Experimentally, BeS (F-43m) has a density of 2.36 g/cm³ (ZnS type) and a cohesive energy of 824 kJ/mol, or 4.27 eV per atom (heats of formation). At the r2SCAN+rVV10 level, zinc-blende BeS in F-43m shows a ρ_calc of 2.38 g/cc, an energy relative to competing phases of -1237 meV/atom and a cohesive energy of 4.72 eV atom⁻¹. According to DFT-PBE, V2TiB in Cmcm has a ρ_calc of 5.50 g/cc, an energy relative to competing phases of 77 meV/atom, a cohesive energy of 5.96 eV atom⁻¹ and a DOS at E_F of 1.15 per eV per atom.